Calculations on Al_Hf defect near the interface between amorphous HfO2 and the amorphous InGaZn4O7 beneath it (interface 1, depth 1.0 Å into a-HfO2, 5 oxygen neighbors) with HISS (remark: one site in one model; a metastable level in HSE06; the same calculation in HSE06 missed its lab check) yield an E(0/-1) − E_V, with E_V of amorphous InGaZn4O7 of 1.52 eV.